Compound; Space group; Case; Theory; Remark; Result
TiPt6In; P4/mmm; -; vdW-DF2; -; electronic DOS in a window of about ±0.4 eV centered on the Fermi energy 0.512 states/eV per atom
lead tin telluride (Pb6SnTe7); R-3; point defect Bi(Te) (next to 5 Pb and 1 Sn), 1 out of 14; HSE06; doubtful: it includes the strain energy of another functional's geometry; energy of substitution 1.62 eV
Na2AuCoO4; Amm2; -; MACE-MPA-0 (machine-learned potential); not the ground state; lowest optical-branch frequency at the BZ center (negative for an imaginary mode) 86.48 cm-1
calcium copper oxide (CaCu2O3); Pmmn; point defect Sb(Ca), 1 out of 8; r²SCAN+SOC; doubtful: it includes the strain energy of another functional's geometry; energy of substitution 4.87 eV
Ta-W compound Ta3W2; I4/mmm; -; r²SCAN; -; electronic DOS in a window of about ±0.4 eV centered on the Fermi energy 0.892 states/eV per atom
WSnS4; Cm; sheet, 4 layers; HSE06; doubtful: the result may have an error that comes from the set-up or the analysis; vacuum work function 6.11 eV
Ag-Al compound Ag2Al3; R-3m; (10-11) face, 7.6 Å thick film; r²SCAN; -; E_surf 0.98 J/m²
TiIr2Ga; I4/mmm; (100) surface, 4.1 Å film; r²SCAN+SOC; -; vacuum work function 4.23 eV